First-principles data

| Crystal | Space group | System | Theory | Remark | E_vac − EF [eV] |
|---|---|---|---|---|---|
| YScPd2Ga2 | P-3m1, trigonal | (11-20) slab, 6.6 Å thick layer | r2SCAN meta-GGA | - | 3.97 |
| IrSb2 | P2_1/c, monoclinic | (010) slab, 9.8 Å thick layer | HSE06 hybrid DFT | - | 4.81 |
| Ta2WCu | - | film, in (110) orientation,, ~9 Å thick | DFT-LDA | - | 4.72 |
| NbRhCuIn | F-43m | (110) surface, 8.9 Å film | r2SCAN meta-GGA | - | 4.37 |
| rock salt cerium monoxide | - | (110) slab, 12.2 Å thick layer | DFT (PBEsol) | - | 2.46 |
| Sc2BiO | P4/nmm, tetragonal | (001) slab, 8.3 Å thick layer | DFT (PBEsol) | - | 3.27 |
| Mg2YNi | Cmcm, orthorhombic | (010) slab, 9.9 Å thick layer | HSE06 hybrid DFT | - | 2.92 |
| PdNiSn | P2_1/m, monoclinic | (001) slab, 12.4 Å thick layer | SG4 | - | 4.31 |
| Hf2TiVN4 | R-3m, rhombohedral | (11-20) slab, 6.2 Å thick layer | DFT (PBEsol) | - | 3.35 |
| CaIrFeGe2 | I-4m2, tetragonal | (100) slab, 8.1 Å thick layer | DFT (PBEsol) | - | 4.09 |
| Sc4GaC2Sb | P-6m2 | (11-20) surface, 5.0 Å film | r2SCAN+SOC | - | 3.49 |
| Rb4Hg2O | C2/m, monoclinic | (110) slab, 12.3 Å thick layer | HSE06 hybrid DFT | - | 1.85 |
| Sn3AsTe2 | - | film, in (110) orientation,, thickness ≈ 12 Å, indices referred to the ordered cell, Pb substituted for the outermost Sn | DFT (PBEsol) | - | 4.31 |
| HfTaGe | P4/nmm | (001) surface, 22.2 Å film | optB88-vdW | - | 3.25 |
| Sc3Rh2Ag | P4/mmm, tetragonal | (110) slab, 6.8 Å thick layer | HSE06 hybrid DFT | - | 3.81 |
| WIr3 | Pm-3m, cubic | (111) slab, 6.7 Å thick layer | DFT (PBEsol) | - | 5.45 |
| In3Sb2 | P-3m1 | (10-10) surface, 17.0 Å film | DFT (PBEsol) | - | 4.30 |
| AuCu5Sn6 | P-31m, trigonal | (11-20) slab, 3.6 Å thick layer | HSE06 hybrid DFT | - | 4.33 |
| ordered MoSe0.5Te1.5 | - | two-dimensional crystal | HSE12 | doubtful | 4.35 |
| Sc3PdO | - | film, in (100) orientation,, thickness ≈ 9 Å, indices referred to the ordered cell | HSE06 hybrid DFT | - | 2.92 |
| SrAg2Zn2 | P4/nmm | (100) surface, 4.5 Å film | r2SCAN meta-GGA | doubtful | 3.43 |
| Au5Zn2 | C2/c, monoclinic | (001) slab, 3.7 Å thick layer | HSE06 hybrid DFT | - | 4.43 |
| titanium(II) selenide (TiSe) | P-6m2, hexagonal | (11-20) slab, 11.8 Å thick layer | HISS | - | 3.69 |
| LaRhGa | - | (10-10) film, about 12 Å thick (on the ordered crystal's own axes), with Y for the outermost La | DFT (PBEsol) | - | 3.17 |